Task: estimate the PBEsol on HSE06 geometries result for Y on Al's site next to a vacancy of O in α-Al2O3 (space group R-3c) (charge +1, spin 1/2, about C1 symmetry, nucleus: Al with 5 O at 1.82 to 1.95 Å, with the most spin) (remark: the isotropic part lacks core polarization).
Answer: a$_{iso}$(²⁷Al) 188 MHz and ²⁷Al dipolar hyperfine coupling b (A$_∥$ = a$_{iso}$ + 2b) 15.7 MHz